DFT results

compound & case & functional & remark & mean Bader charge of OH bound to 3 cations (at the polarization's negative face) [e] \\
\hline
a free-standing (011) film of 8 cation layers cut from polar orthorhombic (Pca21) ZrO2 & polar axis c, with 3 HCl taken up on each face per 38 Å² cell & r2SCAN+rVV10 & not checked against measurements; it may have no barrier to the lower form; only metastable & -0.70 \\